Calculated properties

| Compound | Case | Method | Length of the newly formed Ru–N bond in the first product [Å] | BO_Mayer(Ru–N) of the new bond in product 1 | Hirshfeld stockholder charge on the first product's ruthenium atom [e] | r(Si–C) for the bond formed in the second product [Å] | Mayer bond order of the second product's new silicon–carbon bond | q_Hirshfeld(Si) in product 2 [e] |
|---|---|---|---|---|---|---|---|---|
| gas-phase reaction Ru(EtCp)(dmpd) + Si(NH2)4 → Ru(dmpd)(NH2) + Si(NH2)3(cyclo[C(CH2CH3)CHCHCHCH]) | second reactant: a molecular model of an amino group; surface modeled: silicon nitride; dmpd: 2,4-dimethylpentadienyl | ωB97X-D3(BJ) | 1.90 | 0.91 | 0.39 | 1.92 | 0.85 | 0.45 |